{"compound": "C vacancy near the interface of SiO2 on 4H-SiC(11-20)", "system": "3.8 Å into the 4H-SiC from interface 1, at a site bonded to 4 Si", "method": "r2SCAN meta-GGA", "remark": "one site in one model; a metastable level in HSE06; the same calculation in HSE06 missed its lab check", "ε(0/-1) − E_VBM, 4H-SiC [eV]": 2.36, "ε(-1/-2) − E_VBM, 4H-SiC [eV]": 2.43}
{"compound": "gas-phase reaction AlMe2(NHMe) → AlHMe2 + HN=CH2", "method": "ωB97M(2)//PBE0-D3(BJ)", "remark": "not checked against measurements; the saddle lies below the separated products", "ΔH‡ (298 K), one step [kJ/mol]": 168.4}
{"compound": "amorphous In-Ga-Zn oxide (In:Ga:Zn = 4:2:3)", "system": "Ga atom (bonded to 5 O; 3.95 Å from the defect) at an O vacancy (charge 0; the missing O was bonded to 3 In and 1 Zn; nearest metals In at 1.9 Å, In at 2.2 Å, Zn at 2.3 Å, In at 2.3 Å and Zn at 3.2 Å)", "method": "r2SCAN meta-GGA", "remark": "such values missed their lab check; a learned potential made the glass; it may ionize in a larger cell", "C_Q(⁷¹Ga) [MHz]": -5.9, "asymmetry parameter of the nuclear quadrupole interaction": 0.54}
{"compound": "amorphous In-Zn oxide (In:Zn = 1:5)", "system": "In atom (bonded to 6 O; 3.77 Å from the defect) at an O vacancy (charge 0; the missing O was bonded to 1 In and 3 Zn; nearest metals Zn at 1.7 Å, Zn at 1.8 Å, Zn at 2.1 Å, In at 2.2 Å and Zn at 2.9 Å)", "method": "r2SCAN meta-GGA", "remark": "not checked against measurements; a learned potential made the glass; it may ionize in a larger cell; with the core hole its sign may differ", "In 1s binding energy shift without final-state effects, relative to the In average in the defect-free film [eV]": 0.08, "In 1s binding energy shift in the initial-state approximation, relative to the same atom without the defect [eV]": 0.07}
{"compound": "Ag on Cu's site in amorphous Cu50Ta50", "system": "mean over sites", "method": "RPBE on r2SCAN geometries", "remark": "the same calculation in r2SCAN missed its lab check; a learned potential made the glass; only 2 sites gave a value; sites were chosen for an easy hop of the host's atom", "difference in vacancy-mediated diffusion activation energy from Cu self-diffusion, taken as barrier difference less vacancy binding energy [eV]": -0.35}
{"compound": "gas-phase ion-pair formation e⁻ + SiF3(NEt2) → SiF3⁻ + NEt2⁺ (rearranged) + e⁻", "method": "r2SCAN-D4//ωB97X-D3(BJ)", "remark": "not checked against measurements", "Eth (thermochemical, 0 K) [eV]": 7.25}
{"compound": "P63mc ZnO containing 2.6×10²¹ cm⁻³ of Ca_Zn substitutional defects (6.25% of Zn sites)", "system": "periodic array of neutral dopants, at the undoped r2SCAN lattice, no spin-orbit coupling", "method": "HSE06 on r2SCAN geometries", "remark": "this method missed its lab check", "calculated bandgap shift upon doping, measured between the host-like band edges [eV]": 0.165}
{"compound": "rutile GeO2", "space_group": "P4_2/mnm", "system": "N_O, charge 0, spin 1/2, about C2v symmetry, nucleus: Ge with 5 O at 1.86 to 1.92 Å and 1 N at 1.91 Å, 1.91 Å from the atom with the most spin, mean of 2 alike", "method": "PBEsol on HSE06 geometries", "remark": "the isotropic part lacks core polarization", "a_iso(⁷³Ge) [MHz]": 17.9, "anisotropic ⁷³Ge hyperfine coupling constant b (A∥ = a + 2b) [MHz]": 0.37}
{"compound": "acetylacetone (enol) adsorbed on α-cristobalite SiO2(101) with 4.9 single silanols per nm²", "system": "coverage 0.61 per nm², intact", "method": "RPBE-D3//r2SCAN+rVV10", "remark": "the same calculation in r2SCAN+rVV10 missed its lab check", "Ead (negative values indicate attraction to the surface) [eV]": -0.87}
{"compound": "V_O defect in amorphous In-Zn oxide, In/Zn = 1/2", "system": "mean over 9 sites with 2 In + 2 Zn around the O site, Fermi level at the conduction band minimum, against ½O2", "method": "HSE06 hybrid DFT", "remark": "a learned potential made the glass; not checked against measurements; some of its traps are shallow in r2SCAN, and may ionise in a larger cell", "E_form, charge state 0 [eV]": 3.20}
{"compound": "cubic AlRu", "space_group": "Pm-3m", "system": "ledge along [001] on the (110)-oriented surface, unreconstructed, one layer high, from the vicinal (210) surface with terraces 6.3 Å wide, second lowest-energy edge termination in PBEsol at midway chemical potentials, whose least coordinated atom is Ru with 8 neighbours, with 0.5 fewer Al atoms per period than the crystal and its terraces would have, for the Ru atom with 11 neighbours within 3.09 Å", "method": "DFT (PBEsol)", "z − z_bulk (z along the outward normal of the vicinal surface) [Å]": 0.06, "mean bond strain with respect to the bulk crystal [%]": 0.0, "εd − EF (occupied states only) [eV]": -2.03}
{"compound": "free pair of neutral manganese and tantalum atoms", "system": "lowest electronic state found, relative to the separate atoms", "method": "scalar-relativistic r2SCAN", "remark": "not checked against measurements; lacks spin-orbit coupling, which matters here", "potential energy of interaction with the atoms 1.6 Å apart [eV]": 0.428, "potential energy of interaction with the atoms 1.8 Å apart [eV]": -1.658, "potential energy of interaction with the atoms 2 Å apart [eV]": -2.066}
{"compound": "hexagonal Co", "space_group": "P6_3/mmc", "system": "under a constant hydrostatic pressure of 8 GPa, in tension along [2-1-10], other stresses relaxed, stress and strain counted from the hydrostatic state", "method": "DFT (PBEsol)", "enthalpy change ΔH at a tensile strain of 1% [meV atom⁻¹]": 1.1, "enthalpy change ΔH at a tensile strain of 2.5% [meV atom⁻¹]": 6.2, "enthalpy change ΔH at a tensile strain of 5% [meV atom⁻¹]": 21.9, "enthalpy change ΔH at a tensile strain of 6.2% [meV atom⁻¹]": 32.0, "enthalpy change ΔH at a tensile strain of 7.5% [meV atom⁻¹]": 43.0, "enthalpy change ΔH at a tensile strain of 8.4% [meV atom⁻¹]": 51.1}
{"compound": "La-doped zinc-blende Al0.83Sc0.17N (2.08% of cations replaced)", "system": "stress-free, one quasi-random Al39Sc8LaN48 cell", "method": "r2SCAN+rVV10", "remark": "not checked against measurements", "relative energy with respect to the wurtzite phase [meV per formula unit]": 74.8}
{"compound": "electron-induced dipolar dissociation of gaseous Ti(NH2)3 into Ti(NH2)2⁺ and NH2⁻", "method": "PBE0-D3(BJ)//ωB97X-D3(BJ)", "remark": "not checked against measurements", "Eth (thermochemical, 0 K) [eV]": 9.79}
{"compound": "S vacancy near the interface of amorphous HfO2 on one-layer MoS2", "system": "1.5 Å into the monolayer MoS2 from interface 2, at a site bonded to 3 Mo", "method": "HSE06+D3(BJ)", "remark": "one site in one model; this method missed its lab check", "A_iso(95Mo) of the atom with the highest spin population, q = -2 [MHz]": 35.3}
{"compound": "gas-phase reaction SnCl2(NH2Me) → SnCl2 + MeNH2", "method": "a collision-limit estimate on CCSD(T)//PBE0-D3(BJ)", "remark": "not checked against measurements", "log10 of an upper bound on the high-pressure rate constant in s⁻¹ at 200 °C": 6.4, "log10 of an upper bound on the high-pressure rate constant in s⁻¹ at 300 °C": 8.4, "log10 of an upper bound on the high-pressure rate constant in s⁻¹ at 400 °C": 9.8}
{"compound": "MeOH adsorbed on Ir(111), with a quarter layer of O in fcc hollows (2×2)", "system": "coverage 0.98 per nm², intact", "method": "r2SCAN+rVV10", "deformation energy of the surface [eV]": 0.07, "E(adsorbate in adsorbed geometry) − E(relaxed free adsorbate) [eV]": 0.03, "interaction term of the adsorption energy, with adsorbate and surface in their deformed geometries [eV]": -1.17, "dispersion component of the adsorption energy from the nonlocal correlation functional [eV]": -0.29, "ΔZPE of adsorption [eV]": 0.07, "highest harmonic ν̃ of the adsorbate [cm-1]": 3630}
{"compound": "Si-N cleavage reaction in the SiN_x wet etch by aqueous HCl (model cluster Si(NH2)2F-NHSiH3)", "system": "3 further explicit waters, etchant at 1 mol/L, its parts already together, an alternative to the lowest path found, associative path", "method": "ωB97M-V/C-PCM//B3LYP-D4", "remark": "this method missed its lab check; ωB97M-V's Si-N barriers are far below those from measured etch rates", "ΔG‡ at 25 °C (maximum rise in G from the reactants or any prior minimum) [kJ/mol]": 113.9}
{"compound": "oxygen vacancy near the a-Al2O3/a-SiO2 interface", "system": "0.6 Å into the amorphous Al2O3 from interface 1, total charge 0, reaction: the O vacancy + H2 → 2 H on its cations", "method": "RPBE", "remark": "one path at one site in one model; not checked against measurements", "formation energy of the initial state from the neutral site and gas-phase H2 [eV]": 1.13, "transition-state energy, ETS, with the bare neutral site and H2 in the gas phase as the energy zero [eV]": 1.71, "FS energy referenced to the separated reactants, neutral site and gas-phase H2 [eV]": 0.03}
{"compound": "gaseous Ge(GeH3)Cl3", "system": "name: trichloro(germyl)germane", "method": "ωB97X-D3(BJ)", "zero-point energy correction [eV]": 0.775, "lowest harmonic vibrational frequency [cm-1]": 75, "maximum harmonic vibrational wavenumber [cm-1]": 2221}
{"compound": "Si(111), H-capped at every top Si atom, with Cl in place of 7.8 H per nm²", "system": "removal of one surface atom as SiCl4(g), 1.15 nm² cell", "method": "HSE06//r2SCAN+rVV10", "remark": "not checked against measurements; an upper bound", "minimum removal energy over the sites sampled, any ligands coming from the surface [eV]": 5.98}
{"compound": "Ni3Mg2Si Laves phase", "method": "DFT (PBEsol)", "remark": "not checked against measurements", "SF, summed over both spins [Å⁻²]": 18.2, "Fermi velocity averaged over the Fermi surface [×10⁵ m/s]": 4.31, "DOS at EF [states/(eV atom)]": 0.410}
{"compound": "amorphous Ga-Zn mixed oxide with a molar Ga-to-Zn ratio of 1:5", "system": "Zn atom (neighbours O at 1.78, 1.81 and 2.46 Å; nearest metal Zn at 2.83 Å; 2.32 Å from the defect) at an O vacancy (charge +1; the missing O was bonded to 1 Ga and 2 Zn; nearest metals Ga at 1.7 Å, Zn at 1.9 Å, Zn at 2.3 Å, Zn at 3.3 Å and Zn at 3.6 Å)", "method": "LAK on r2SCAN geometries", "remark": "a learned potential made the glass; the structure isn't a minimum in HSE06; this form is never the stable one in HSE06", "s contribution to the local spin moment in the PAW sphere [electrons]": -0.005, "np↑ − np↓ within the atomic PAW sphere [electrons]": 0.001, "nd↑ − nd↓ in the atom's PAW sphere [electrons]": 0.013}